Within r2SCAN+SOC, a (110)-oriented surface of InAuMgCa [C2/m, No. 12] (film 4.1 angstroms in thickness) is found to have a work function of 3.00 eV.
Within DFT (PBEsol), a (110)-oriented surface of Pd4Nb5As4 [I4/m, No. 87] (film 22.2 angstroms in thickness) is found to have a work function of 4.28 eV.
Within DFT (PBEsol), a (10-10)-oriented surface of ZnTi6Te2 [P-62m, No. 189] (film 12.2 angstroms in thickness) is found to have a work function of 3.70 eV.
Within r2SCAN meta-GGA, P substituting for Te in a sheet of InGeTe3 (16.7% P) (remark: doubtful) is found to have a work function of 5.51 eV.
Within HSEsol, a (10-11) film of MgSnP (about 8 Å thick (on the ordered crystal's own axes), with Pb for the outermost Sn) is found to have a work function of 4.08 eV.
A (110)-oriented surface of Hf2CN [P4/nmm, No. 129] (film 6.8 angstroms in thickness) was studied in HSE06 hybrid DFT (remark: doubtful), where its work function equals 2.72 eV.
A (11-20)-oriented surface of ordered Zr0.5Ti0.5As [P63mc, No. 186] (film 9.2 angstroms in thickness) was studied in GAM, where its work function equals 3.92 eV.
Within DFT (PBEsol), Co substituting for Ga in a sheet of GaInSTe (1 of 9 replaced) (remark: doubtful) is found to have a work function of 5.17 eV.
A slab model of the (001) surface of ordered Sc0.6Ga0.4N (parent-cubic {110} orientation, thickness of about 8 Å, with replacement of the outermost nitrogen by arsenic) was studied in HSE06 hybrid DFT (remark: doubtful: this k-mesh is coarse for a metal), where its work function equals 4.48 eV.
A (100)-oriented surface of TiSmGe [I4/mmm, No. 139] (film 4.0 angstroms in thickness) was studied in r2SCAN meta-GGA (remark: doubtful: the cell isn't fully relaxed), where its work function equals 2.99 eV.
Within DFT (PBEsol), a (100)-oriented surface of CoScC2 [P4/nmm, No. 129] (film 15.0 angstroms in thickness) is found to have a work function of 3.99 eV.
Within HISS+SOC, a (100) film of BaPt4Si4 (about 13 Å thick (on the ordered crystal's own axes), with Pd for the outermost Pt) is found to have a work function of 4.03 eV.
A (110)-oriented surface of BiAu3Mg2 [P4/mmm, No. 123] (film 9.4 angstroms in thickness) was studied in MS1, where its work function equals 4.13 eV.
A (100)-oriented surface of CoVGe [Pnma, No. 62] (film 11.9 angstroms in thickness) was studied in r2SCAN meta-GGA, where its work function equals 4.01 eV.
A (001)-oriented surface of Ga2NiBa [Cmcm, No. 63] (film 10.6 angstroms in thickness) was studied in r2SCAN+rVV10, where its work function equals 3.27 eV.
Within DFT (PBEsol), a (001)-oriented surface of Mn4NbP2 [P42/mnm, No. 136] (film 3.6 angstroms in thickness) is found to have a work function of 4.56 eV.
Within PBEsol+SOC, a (110)-oriented surface of CoLaSrH6 [F-43m, No. 216] (film 5.1 angstroms in thickness) is found to have a work function of 2.75 eV.
Within optPBE-vdW, a (100)-oriented surface of CrMoNb6 [I4/mmm, No. 139] (film 11.3 angstroms in thickness) is found to have a work function of 4.59 eV.
Within HSE06 hybrid DFT, a (100)-oriented surface of AlFe3 [I4/mmm, No. 139] (film 10.0 angstroms in thickness) (remark: doubtful: the run may have ended in a false, metastable or unconverged electronic or spin state) is found to have a work function of 4.66 eV.
Within r2SCAN meta-GGA, the (11-20) surface of CaScSe2 [R-3m] (5.9 Å film) is found to have a work function of 2.63 eV.
Within DFT (PBEsol), a (10-10)-oriented surface of Rh2La [P63/mmc, No. 194] (film 9.3 angstroms in thickness) is found to have a work function of 2.85 eV.
Within HSE06 hybrid DFT, a (010)-oriented surface of Sn2Ni3Sb2 [Cm, No. 8] (film 8.1 angstroms in thickness) is found to have a work function of 4.61 eV.
A (110)-oriented surface of Mo4Nb5 [I4/mmm, No. 139] (film 13.6 angstroms in thickness) was studied in r2SCAN meta-GGA, where its work function equals 4.54 eV.
Within r2SCAN meta-GGA, a (110)-oriented surface of inverse Heusler GaCoMn2 [F-43m, No. 216] (film 6.0 angstroms in thickness) (remark: doubtful) is found to have a work function of 4.38 eV.